DFT results

## InSn2Br5 (I4/mcm, tetragonal), neutral indium vacancy (V(In))
r²SCAN results
vacancy-induced change in total magnetic moment: 0.00 Bohr magnetons

## ScAsS (Pnma, orthorhombic), neutral scandium vacancy (V(Sc))
r²SCAN results
vacancy-induced change in total magnetic moment: 0.00 Bohr magnetons

## LiNiBO3 (P-6), neutral Ni vacancy
r²SCAN+U results
vacancy-induced change in total magnetic moment: -4 Bohr magnetons

## InSe (P-3m1, trigonal), neutral indium vacancy (V(In))
r²SCAN+rVV10 results
vacancy-induced change in total magnetic moment: 0.00 Bohr magnetons

## Sn2Sb2Te5 (P-3m1, trigonal), neutral tellurium vacancy (V(Te))
r²SCAN+rVV10 results
vacancy-induced change in total magnetic moment: 0.00 Bohr magnetons

## Ni2FeSbO6 (R3, rhombohedral), neutral oxygen vacancy (V(O))
r²SCAN+U results
vacancy-induced change in total magnetic moment: 0.00 Bohr magnetons

## Li5Cu2Ni3O10 (P-1, triclinic), neutral oxygen vacancy (V(O))
r²SCAN results
vacancy-induced change in total magnetic moment: 2 Bohr magnetons

## Na2HfO3 (C2/m, monoclinic), neutral oxygen vacancy (V(O))
r²SCAN results
vacancy-induced change in total magnetic moment: 0.00 Bohr magnetons

## LaAgSb2 (P4/nmm, tetragonal), neutral lanthanum vacancy (V(La))
r²SCAN results
vacancy-induced change in total magnetic moment: 0.00 Bohr magnetons

## cubic perovskite PbTiO3, neutral lead vacancy (V(Pb))
r²SCAN results
vacancy-induced change in total magnetic moment: 0.73 Bohr magnetons

## CaY3Ag4 (P4/mmm, tetragonal), neutral calcium vacancy (V(Ca))
r²SCAN results
vacancy-induced change in total magnetic moment: 0.00 Bohr magnetons

## Ba3SiO5 (I4/mcm, tetragonal), neutral barium vacancy (V(Ba))
r²SCAN+rVV10 results
remark: unsure
vacancy-induced change in total magnetic moment: 0.00 Bohr magnetons

## KInTe2 (I4/mcm, tetragonal), neutral tellurium vacancy (V(Te))
r²SCAN+rVV10 results
vacancy-induced change in total magnetic moment: 0.00 Bohr magnetons

## ZrTi2O6 (P-31m), neutral O vacancy
r²SCAN results
vacancy-induced change in total magnetic moment: 2 Bohr magnetons

## Y5AgTe4 (I4/m, tetragonal), neutral silver vacancy (V(Ag))
r²SCAN+rVV10 results
vacancy-induced change in total magnetic moment: 0.00 Bohr magnetons

## stannite Cu2CdGeTe4, neutral copper vacancy (V(Cu))
r²SCAN+rVV10 results
vacancy-induced change in total magnetic moment: 0.00 Bohr magnetons

## Ag2CuSbTe4 (I-42m, tetragonal), neutral copper vacancy (V(Cu))
r²SCAN+rVV10 results
vacancy-induced change in total magnetic moment: 0.00 Bohr magnetons

## In2BiP (I-42d, tetragonal), neutral indium vacancy (V(In))
r²SCAN results
vacancy-induced change in total magnetic moment: 0.00 Bohr magnetons

## MgHgCd2S4 (I-42m, tetragonal), neutral sulfur vacancy (V(S))
HSE06 results
vacancy-induced change in total magnetic moment: 0.00 Bohr magnetons

## Ru3IrO8 (Immm, orthorhombic), neutral oxygen vacancy (V(O))
r²SCAN results
vacancy-induced change in total magnetic moment: -0.16 Bohr magnetons

## CaAl2Si2-type BaCd2As2, neutral cadmium vacancy (V(Cd))
r²SCAN results
vacancy-induced change in total magnetic moment: 0.00 Bohr magnetons

## Y2TiN3 (P-3m1, trigonal), neutral nitrogen vacancy (V(N))
r²SCAN results
vacancy-induced change in total magnetic moment: 0.00 Bohr magnetons

## defect chalcopyrite HgIn2Te4 (I-4), neutral Te vacancy
r²SCAN+rVV10 results
vacancy-induced change in total magnetic moment: 0.00 Bohr magnetons

## orthorhombic LaGaO3 (Pnma, orthorhombic), neutral oxygen vacancy (V(O))
r²SCAN results
vacancy-induced change in total magnetic moment: 0.00 Bohr magnetons

## NaCuHfSe3 (Pnma), neutral Cu vacancy
r²SCAN results
vacancy-induced change in total magnetic moment: 0.00 Bohr magnetons

## V4AlC3 MAX phase (P63/mmc), neutral C vacancy
r²SCAN results
vacancy-induced change in total magnetic moment: 0.00 Bohr magnetons

## AgHg2AlS4 (I-42m, tetragonal), neutral sulfur vacancy (V(S))
HSE06 results
vacancy-induced change in total magnetic moment: 0.00 Bohr magnetons

## MgRuSb (P4/nmm, tetragonal), neutral ruthenium vacancy (V(Ru))
r²SCAN+rVV10 results
vacancy-induced change in total magnetic moment: 0.00 Bohr magnetons

## Sc2SiTe (R-3m), neutral Te vacancy
r²SCAN+rVV10 results
vacancy-induced change in total magnetic moment: 0.00 Bohr magnetons

## BaSn3O4 (P-62c), neutral Sn vacancy
r²SCAN results
vacancy-induced change in total magnetic moment: 0.00 Bohr magnetons

## HfNi2Rh (P4/mmm), neutral Hf vacancy
r²SCAN results
vacancy-induced change in total magnetic moment: 2.79 Bohr magnetons

## Nb3Al2N (P4132, cubic), neutral nitrogen vacancy (V(N))
r²SCAN results
vacancy-induced change in total magnetic moment: 0.00 Bohr magnetons